Calculations on a neutral Pb_Hg center in HgPbSn2Te4 (space group P2/m) (32-atom supercell, referenced to the pure elements) with vdW-DF-cx (remark: doubtful: it includes the strain energy of another functional's geometry) yield a ΔEf of -0.80 eV.

Calculations on a neutral V_Te center (next to 3 Ba, 2 Ca and 1 Y) in Ba2CaTe4Y (space group P2/m) (32-atom supercell, referenced to the pure elements) with AM05 (remark: doubtful: it includes the strain energy of another functional's geometry) yield a ΔEf of 4.58 eV.

Calculations on InRu3Sc2 (space group Cmmm) with PET-OMAD-S (machine-learned potential) yield a bulk modulus B0 of 154 GPa.

With BEEF-vdW, we obtain for a two-dimensional structure of Hf2SSe5Ta (space group Cm) (2 ML) (remark: doubtful) an electron work function of 5.19 eV.

Calculations on In2O5Sr2 (space group C2/m) with DFT-PBEsol yield a lowest optical phonon frequency at Γ (imaginary shown as negative) of 102.2 1/cm.

Calculations on Mo substituting for Si (site 1 of 3) in 6H-SiC (space group P63mc) (4.17% Mo) with AM05+SOC (remark: doubtful: the moment doesn't fit the electron count, so bands are partly filled on this k-mesh) yield a total magnetization of the cell of 0.938 μ_B, a maximum spin magnetic moment on a single atom of 0.698 μ_B and a largest absolute orbital contribution to an atom's magnetic moment of 0.002 μ_B.

Calculations on a thin film exposing the (100) face of Al2CaTe4 (thickness ≈ 12 Å, indices referred to the ordered cell) with HSE12 yield a computed Eg (direct) of 2.603 eV.

Calculations on a neutral V_Cl center (2-fold site) in Cl3GeK (space group P-1) (simulation box of 30 atoms) with r²SCAN+D3(BJ)-ATM yield a total magnetization of the cell of 1 μ_B and a maximum spin magnetic moment on a single atom of 0.305 μ_B.

Calculations on spinel MgSc2Se4 with DFT-PBEsol yield an enthalpy of formation of -1.57 eV per atom.

With DFT-PBEsol, we obtain for a Sc_Y center in double perovskite Ba2MoO6Y (substituted fraction x = 1/4) a density of states within about 0.4 eV of the Fermi energy of 0.344 states/eV per atom.

Calculations on an I_Se center (site 1 of 2) in ordered MoSe0.5Te1.5 (space group P1) (substituted fraction x = 1/4) with MACE-MPA-0 (machine-learned potential) (remark: doubtful: it includes the strain energy of another functional's geometry) yield a substitutional energy of 0.93 eV.

Calculations on the CSc3(11-20) surface (space group R-3m) (d_slab = 4.9 Å) with DFT-PBEsol yield a density of states within about 0.2 eV of the Fermi energy of 1.401 states/eV per atom.

Experiment gives CdTe (F-43m) an ionisation energy of 5.8 eV. Calculations on the wurtzite CdTe(10-10) surface (space group P63mc) (d_slab = 7.9 Å) with DFT-PBEsol yield an ionization potential of 5.28 eV.

With DFT-HSE06, we obtain for the GeMn2Rh3(11-20) surface (space group P-3m1) (d_slab = 6.4 Å) an electron work function of 4.47 eV.

Calculations on a neutral Ba_i center in Au3Ba2BiSn4 (space group P-4m2) (simulation box of 30 atoms) with DFT-PBEsol yield a density of states within about 0.4 eV of the Fermi energy of 0.400 states/eV per atom.

With rigid-ion Morse (force field), we obtain for the ilmenite-type O3SnZn(0001) surface (space group R-3) (d_slab = 9.4 Å) a surface energy per unit area of 0.88 J m⁻².

Calculations on BaSr2Ca3 (space group P4/mmm) with r²SCAN+SOC yield an enthalpy of formation of 0.03 eV per atom.

Calculations on a neutral V_Pb center in MgPb2S4Sn (space group P-1) (simulation box of 32 atoms) with DFT-r2SCAN yield an average displacement of first-nearest-neighbor atoms away from the defect site of 0.067 angstrom and a largest atomic shift in the host crystal of 0.386 angstrom.

With HSE12s, we obtain for a Sn_Al center in AlLa5Pd2 (space group Fmmm) (substituted fraction x = 1/4) a density of states within about 0.4 eV of the Fermi energy of 0.957 states/eV per atom.

Calculations on a Ca_K center in AuK2Na3O4 (space group C2/m) (substituted fraction x = 1/6) with r²SCAN+D3(BJ) yield a total magnetization of the cell of 1 μ_B and a maximum spin magnetic moment on a single atom of 0.205 μ_B.

With PET-MAD-S 1.6 (machine-learned potential), we obtain for In substituting for Ge (4-fold site) in La2Zn4SnGe3 (space group C222) (1 in 9) a substitutional energy of -0.19 eV.

With DFT-r2SCAN, we obtain for a neutral V_As center (site 6 of 6) in Al3As6Ga5Sb2 (space group Pm) (32-atom supercell, referenced to the pure elements) a ΔEf of 3.67 eV.

With DFT-r2SCAN, we obtain for a neutral V_O center in La2OS2 (space group Ibam) (simulation box of 30 atoms) (remark: doubtful: the moment doesn't fit the electron count, so bands are partly filled on this k-mesh) a total magnetization of the cell of 0.892 μ_B and a maximum spin magnetic moment on a single atom of 0.050 μ_B.

With DFT-r2SCAN, we obtain for a Sc_Zr center in B2Zr (space group P-3m1) (substituted fraction x = 1/18) a density of states within about 0.4 eV of the Fermi energy of 0.075 states/eV per atom.